Computed values

RPBE on r2SCAN geometries run on VN in P6̄m2, vacancy-assisted Fe migration, V-site substitutional–vacancy pair, vacancy also on the V site (remark: not checked against measurements; activation energies built on it missed their lab check) finished: migration barrier within the (001) plane = 2.18 eV, upper limit on the migration energy for diffusion in all three dimensions = 2.59 eV, highest saddle-point energy for solute jumps, relative to the most stable solute–vacancy pair = 1.83 eV
harmonic transition-state theory on optB88-vdW//rev-vdW-DF2 run on reaction Mo(CH2CHCH2)Cp(CO)2* → MoCp(CO)2* + CH2CHCH2* on Mo(321) precovered with 10.8 NH per nm², simulation cell of 1.67 nm² in the surface plane (remark: the same calculation in rev-vdW-DF2 missed its lab check on clean surfaces' barriers; only an estimate, as no saddle converged; may be too fast, as any rise to the separated fragments isn't counted) finished: common logarithm of the reaction probability per surface collision from the gas phase at 300 °C, layer blocking not included = -8.6
optB88-vdW//rev-vdW-DF2 run on SiH₄/CH₂CHCH₂-covered δ-Ni₂Si(100) (b < a < c, Ni-terminated, 2.9 CH₂CHCH₂/nm²), simulation cell of 1.05 nm² in the surface plane (remark: the same calculation in rev-vdW-DF2 missed its lab check on clean surfaces; the layer rearranges into a higher form than its reference, and a lower one may exist) finished: adsorption energy E_ads (negative = bound) = -1.17 eV, shift in adsorption energy vs. the clean surface (positive if weaker) = 0.38 eV
HISS run on near-interface O_i at the GaN(0001)/Al₂O₃ interface, 0.1 Å into the amorphous Al2O3 from interface 2, the N face, (000-1), of GaN against Al2O3, bonded to 3 Al at charge 0, bonded to 3 Al at charge -2 (remark: one site in one model; includes a wider rearrangement of the stack; the defect moves or rebonds away from this site; not converged with the cell's size; its depth differs with its charge; the same calculation in HSE06 missed its lab check) finished: (0/-2) charge transition level above the VBM of GaN = 1.97 eV
r2SCAN + transition-state theory run on interstitial O₂ molecule in a-InGaZnO of composition In:Ga:Zn = 4:1:1, mean over sites beside voids (remark: a learned potential made the glass; not checked against measurements; it may sooner change its charge at most sites; a lower hop is often missed; one hop doesn't show how mobile it is) finished: decimal logarithm of the lowest-barrier O₂ hopping rate per second at 100 °C, charge 0 = -11.3, decimal logarithm of the lowest-barrier O₂ hopping rate per second at 250 °C, charge 0 = -4.6, decimal logarithm of the lowest-barrier O₂ hopping rate per second at 400 °C, charge 0 = -0.9
rev-vdW-DF2 run on elementary reaction AlH2(Cp)* → AlH(Cp)* + H* at the Al/Rh-terminated (110) face of RhAl (remark: this method missed its lab check; an adsorbate's ring lies on the surface, and has nearly left its metal) finished: activation energy (Ea) relative to the adsorbed reactant state = 0.05 eV
binary-encounter-Bethe (BEB) theory on G0W0 levels//ωB97X-D3(BJ) run on gaseous HfH(NMe2)2, name: bis(dimethylamido)hydridohafnium (remark: not checked against measurements) finished: maximum total electron-impact ionization cross section = 23.6 Å², position of the maximum in the electron ionisation cross-section = 68 eV
r2SCAN on HSE06 geometries run on ferroelectric orthorhombic HfO₂, N_O-Al_Hf, charge -1, spin 1/2, on the O site with 3 Hf at a mean 2.10 Å, about C1 symmetry, nucleus: O with 1 Al at 1.99 Å and 2 Hf at 2.01 to 2.12 Å, 2.63 Å from the atom with the most spin (remark: the electron may be partly the host's own) finished: ∫(ρ↑ − ρ↓) dV over the atom's Voronoi cell = 0.026 electrons
HISS run on N vacancy plus O close to the interface between HfO₂ and the (0001) face of GaN, d = 1.5 Å into GaN, interface 1: Ga-polar GaN(0001)/HfO₂ (remark: one site in one model; shallow levels aren't counted; its depth differs with its charge) finished: q(EF = E_VBM), GaN = 1 e, stable charge state at the CBM of GaN = -1 e
r2SCAN (VASP) run on Ag in Fm3̄m, interstitial boron at a coherent (111) twin boundary finished: QTAIM charge of B at the energetically most favorable site in the fault = 0.0 e, d_min(B–Ag) at the minimum-energy site in the fault = 2.182 angstrom, boron Bader net charge away from the fault (bulk-like site) = 0.0 e, distance from B to its nearest Ag neighbor in the bulk-like region far from the fault = 2.180 angstrom, relaxation volume Ω_rel in the bulk-like region distant from the fault = 5.2 Å^3
PBEsol on HSE06 geometries run on BN in F4̄3m, Si_B-C_B, charge +1, spin 1/2, about Cs symmetry, nucleus: B with 4 N at 1.55 to 1.60 Å, 2.57 Å from the atom with the most spin, mean of 2 alike (remark: this charge is never the stable one) finished: a_iso(¹¹B) = 4.05 MHz, ¹¹B anisotropic hyperfine constant b (A∥ = a + 2b) = 1.11 MHz, CQ(¹¹B) = 0.57 MHz, ∫(ρ↑ − ρ↓) dV over the atom's Voronoi cell = 0.010 electrons
HSE06 run on β-Si3N4 in P63/m, B on Si's site next to C on N's site, on the N site with 3 Si neighbours at a mean 1.74 Å, net spin 1 μB at charge -1 and 0 μB at charge -2, in a metastable form at charge -1 (remark: the pair isn't bound at some charges; such barriers missed their lab check, and real ones can be far lower) finished: electron capture barrier Eb (classical, CCD, initial charge state q = -1) = 1.33 eV, Marcus barrier for electron capture in charge state -1 = 1.12 eV, Marcus-theory energy barrier to hole capture, initial charge -2 = 1.63 eV
PBEsol on r2SCAN geometries run on OH-bearing amorphous Al₂O₃, rearranged, recoil ejection of H2O from the surface, surface-normal impulse toward the vacuum on all of H₂O, linked to the slab by 1 O–Al bond, its O located 1.98 Å below the uppermost atom, 1.11 nm² cell at 0 K (remark: not checked against measurements; a learned potential made the glass) finished: E_removal (neutral H₂O to infinite separation, unrelaxed) = 1.81 eV
r2SCAN run on indium gallium oxide (amorphous, 1 In per 2 Ga), O atom (bonded to 1 In and 2 Ga at 1.83 to 2.31 Å), no defects, quench #6 (remark: such values missed their lab check; a learned potential made the glass) finished: ¹⁷O QCC (C_Q) = 4.80 MHz, EFG asymmetry parameter η = 0.73
LAK with a full core hole on r2SCAN geometries run on a-In–Ga–Zn–O with cation ratio In:Ga:Zn = 1:4:1, O atom (neighbours Ga at 1.83 Å (which has 4 O), Ga at 1.92 Å (5 O), In at 2.12 Å (6 O); 3.65 Å from the defect) at an O vacancy (charge 0; the missing O was bonded to 1 In and 2 Ga; nearest metals In at 1.2 Å, Ga at 1.6 Å, Ga at 3.2 Å, Ga at 3.3 Å and Ga at 3.4 Å), smeared by 1 eV, energy axis anchored to the peak position measured for ZnO (remark: not checked against measurements; a learned potential made the glass; includes a lasting rearrangement of the glass) finished: oxygen K-edge photoabsorption cross section at peak 1 of 2 = 0.91 Mb, O K-edge XANES peak height (absolute cross section, 2nd of 2 peaks) = 0.77 Mb
ωB97M-V//ωB97X-D3(BJ) run on product complex in the Nb(CH₂)(CH₃)₂Cl₂ + NH₃ abstraction channel of the gas-phase Nb(CH₃)₃Cl₂ + NH₂ reaction, 2S+1 = 2 (remark: not checked against measurements) finished: enthalpy relative to the separated reactants at 298 K = -85.0 kJ mol⁻¹
r2SCAN run on interstitial N near the interface of amorphous Al2O3 on amorphous InGaZn4O7, 1.7 Å into the amorphous InGaZn4O7 from interface 1, bonded to 1 Al + 2 O at charge +3, bonded to 1 O + 3 Zn at charge -1 (remark: one site in one model; its depth differs with its charge; the same calculation in HSE06 missed its lab check) finished: effective correlation energy U_eff at charge state 0 = 0.59 eV
harmonic transition-state theory on optB88-vdW//rev-vdW-DF2 run on the reaction CH3CH2I* → CH3CHI* + H* on Ir(111) precovered with 2.5 Me-amd per nm², 1.61 nm² cell, Me-amd: N,N'-dimethylacetamidinate (remark: the same calculation in rev-vdW-DF2 missed its lab check on clean surfaces' barriers; any barrier to entering the layer is left out) finished: common logarithm of the reaction probability per surface collision from the gas phase at 300 °C, layer blocking not included = -6.5
HSE06-D3(BJ)//r2SCAN+rVV10 run on α-PdCl2(110), reaction Pd(NMe3)* + 2 Cl* → Pd vacancy + PdCl2(NMe3)(g) at a top Pd atom (originally bonded to 4 Cl), 1.55 nm² cell (remark: not checked against measurements; a state may be metastable) finished: E_des(etch product) = 4.13 eV
RPBE//r2SCAN+rVV10 run on otherwise Cl-terminated Ge(001)-(2×1), reaction SiCl4(g) → SiCl3* + Cl* (dissociative adsorption) at the two atoms of one dimer (bare Ge and bare Ge), 2.56 nm² slab cell (remark: r2SCAN+rVV10 missed its lab check on barriers) finished: Ea from the adsorbed state = 1.06 eV, saddle-point energy relative to the separated reactants = 1.34 eV, reverse barrier height Eb,rev = 1.17 eV, energetic span δE, max(Ej − Ei) with state j after state i = 1.34 eV
r2SCAN+rVV10 run on SrTiO₃ glass, reaction Sr-O + NH3 → Sr-NH2 + H-O of one molecule with one Sr-O bond, site: one bond selected for low TS energy, length: 2.41 Å, attacked Sr neighbours: 7 O, leaving O neighbours: 2 Ti + 1 Sr, angles to the bond at O: 106°, 159° (remark: barely checked against measurements; a learned potential made the glass; other bonds change too; probably about 0.2 eV too low, to judge by coupled cluster on molecules; the search is unsure in glasses with a metal; includes the molecule's move from another atom, where it may react more easily; the attacked bond doesn't fully break) finished: barrier height from the molecule's lowest-energy configuration adjacent to the bond = 0.76 eV
PBEsol ΔSCF on HSE06 geometries run on SiO₂ over Si₃N₄, O atom (bonded to 1 Si at 1.62 Å and 1 As at 1.90 Å with an angle of 119°; bonded to the added As; 0.8 Å into the amorphous Si3N4 from the interface) at a Si dangling bond (backed by two N and one O) with As in place of the Si (charge -2; at the interface) in a stack (remark: atoms' shifts narrowly missed their lab check; one small model of the interface; includes this model's interface dipole) finished: O 1s XPS peak shift toward higher binding energy from the average position inside the amorphous SiO₂ before the defect is introduced = -3.08 eV, initial-state contribution to the O 1s core-level shift relative to the mean line position inside defect-free amorphous SiO₂ = -1.80 eV, screening contribution to the O 1s binding-energy shift with respect to the average inside the a-SiO₂ without the defect = -1.28 eV
r2SCAN ΔSCF on r2SCAN+rVV10 geometries run on bare (112̄0) face of 4H-SiC, surface C atom (bonded to 3 Si, and to Si of the adsorbate; 0.1 Å above the adsorbate-free surface's top heavy atom) beside reacted SiMe3(NMe2) (split into C4H12NSi (on C and Si) and CH3 (on Si)), adsorbed at an areal density of 0.93/nm² (remark: its lab check passed, but had no case like this; other products may be lower) finished: C 1s BE (vs. E_vac of the adsorbate-free surface, one-point calibration to experiment) = 288.59 eV, EB(C 1s) − EB(substrate C 1s) = 0.78 eV, initial-state contribution to the substrate-referenced carbon 1s binding-energy shift = 0.71 eV, C 1s core-level shift from the substrate line (final-state part only) = 0.07 eV
DD-PBE0 on r2SCAN geometries run on Mg_i in amorphous ZrO₂, q = +2, midgap Fermi level, mean over the most stable site in each supercell (remark: not checked against measurements; a learned potential made the glass) finished: solution energy relative to a free magnesium atom = -5.68 eV